DFT results

Crystal & Case & Functional & Remark & Core-level Ru 3d5/2 binding energy (from the Fermi level, calibrated to one measured line) [eV] & Core-level Ru 3d5/2 binding-energy shift (relative to the substrate's own line) [eV] & Initial-state part of the Ru 3d5/2 shift (relative to the substrate's own line) [eV] & Final-state (screening) part of the Ru 3d5/2 shift (relative to the substrate's own line) [eV] \\
\hline
H-covered Ru(0001) (θ = 1 ML, fcc sites) & surface Ru atom (bonded to 3 H and 9 Ru, and to I of the adsorbate; 0.1 Å above the adsorbate-free surface's top heavy atom; one of 3 alike) beside reacted SiI4 (split into I3Si (on Ru) and I (on Ru)), coverage 0.99 per nm² & r²SCAN ΔSCF on r²SCAN+rVV10 geometries & its lab check passed, but had no case like this; other products may be lower & 279.79 & -0.21 & -0.15 & -0.06 \\